Computed values

compound	case	theory	remark	activation energy from the adsorbed reactant [eV]
the reaction Ru(CH3)Cp(CO)2* → Ru(cyclo[CCHCHCHCH])(CH3)(CO)2* + H* on Ru(0001) precovered with 10.1 O per nm²	1.59 nm² cell	rev-vdW-DF2	this method missed its lab check on clean surfaces' barriers	1.32